{"compound": "AlScPAs", "space_group": "Pmm2", "method": "GGA-PBEsol", "remark": "without LO-TO splitting", "highest optical phonon frequency at Γ [1/cm]": 366}
{"compound": "half-Heusler SnInLi", "method": "PBE+D3(BJ)", "formation enthalpy [eV per atom]": -0.23}
{"compound": "V4BiLiO12", "space_group": "P-1", "system": "at 2.5 GPa", "method": "LDA+U", "atomic volume [A^3/atom]": 11.1}
{"compound": "MoTe2", "system": "sheet, +4% biaxial strain in its plane", "method": "LAK", "ionization energy [eV]": 5.13}
{"compound": "Cd4MnS5", "space_group": "R3m", "system": "-1% biaxial strain in the (0001) plane", "method": "WC", "atomic volume [A^3/atom]": 24.1}
{"compound": "Ti2SiGe", "space_group": "P-6m2", "system": "-1% biaxial strain in the (11-20) plane", "method": "LDA", "average Fermi velocity [10⁵ m/s]": 3.018, "strain energy per atom [meV per atom]": 1.403, "average in-plane stress (σ_xx + σ_yy)/2 (tensile > 0) [GPa]": -1.403}
{"compound": "M'-TaYO4", "system": "+2% biaxial strain in the (010) plane", "method": "GGA-PBEsol", "remark": "doubtful: the result may have an error that comes from the set-up or the analysis", "effective mass of electrons [m0]": 1.73}
{"compound": "TiZr", "space_group": "Pm-3m", "system": "at 10 GPa", "method": "rSCAN", "atomic volume [A^3/atom]": 18.1}
{"compound": "Ni3Fe3B2", "space_group": "P21", "method": "GGA-PBE", "formation enthalpy [eV per atom]": -0.21}
{"compound": "ZnHgSSe", "space_group": "P3m1", "method": "GGA-PBEsol", "Voigt–Reuss–Hill shear modulus [GPa]": 20.93, "VRH Young's modulus [GPa]": 56.44, "C11 [GPa]": 88.81, "C12 [GPa]": 49.24, "C13 [GPa]": 42.73, "C33 [GPa]": 112.0}
{"compound": "PbZrO3", "space_group": "Pnma", "system": "+3% uniaxial strain along [010]", "method": "HSE06@PBE", "calculated minimum direct band gap [eV]": 3.721}
{"compound": "Co3Cu", "space_group": "P4/mmm", "method": "GGA-PBE", "formation enthalpy [eV per atom]": 0.09}